Calculated properties

Compound, Space group, Case, Theory, Result
ScCuOS, "R-3m, rhombohedral", -, PBEsol, enthalpy of formation -2.0 eV atom⁻¹
PtAl5, "P-3m1, trigonal", -, MS-PBEl, mean density of states in a window of roughly ±0.2 eV centred on E_F 0.386 states/eV per atom
FeCoPdNi, "P2/m, monoclinic", -, EAM (force field), softest optical mode frequency at q = 0 (negative if unstable) 85.74 cm⁻¹
NiAl2Cu3, "Pmmm, orthorhombic", -, HSEsol, volume per atom 12 Å³/atom
La4NiO8, "Cmmm, orthorhombic", "+1% [001] uniaxial strain, lateral dimensions fixed", HSEsol, calculated minimum vertical band gap 2.073 eV
LaCuGa3, "I4mm, tetragonal", "ε_[110] = -1%, uniaxial", TPSS, mean density of states in a window of roughly ±0.2 eV centred on E_F 0.311 states/eV per atom
Zr3MoC4, I4/mmm, -, PET-OMAD-S (machine-learned potential), volume per atom 12 Å³/atom
Mo2RhCo, "P4/mmm, tetragonal", -, MACE-MPA-0 (machine-learned potential), enthalpy of formation 0.0 eV atom⁻¹